Computed values

P-substituted Si3Ge (P-4m2 host, 0.521% P occupancy of the Si sites, 1.9×10²⁰ dopants per cm³), ordered alloy, periodic array of neutral dopants, site beside 4 Si, at the undoped r2SCAN lattice, site symmetry -42m by r²SCAN (remark: the same calculation in HSE06 missed its lab check; another form is close in energy, and other methods may prefer it) => change from spin-orbit coupling in the optical effective mass (undoped host with as many electrons in rigid bands) 0.0 %
Hg-doped InP (F-43m, 6.1×10²⁰ cm⁻³, 3.12% of In sites substituted), host at its undoped r2SCAN+rVV10 lattice constants, with regularly spaced neutral dopants by r²SCAN (remark: the same calculation in HSE06 missed its lab check) => change from spin-orbit coupling in the optical effective mass (undoped host with as many holes in rigid bands) 7 %
crystalline InAlP2 (P-4m2) with 6.8×10²⁰ cm⁻³ of Zn impurities at 6.25% Al-site occupancy, ordered alloy, periodic dopants in charge state q = 0, undoped lattice parameters from r2SCAN by r²SCAN (remark: the same calculation in HSE06 missed its lab check) => change from spin-orbit coupling in the optical effective mass (undoped host with as many holes in rigid bands) 3 %
BP (F-43m) with Si on 1.56% of the B sites (6.7×10²⁰ cm⁻³), periodic array of neutral dopants, at the undoped r2SCAN lattice by r²SCAN (remark: the same calculation in HSE06 missed its lab check) => change from spin-orbit coupling in the optical effective mass (undoped host with as many electrons in rigid bands) 0.0 %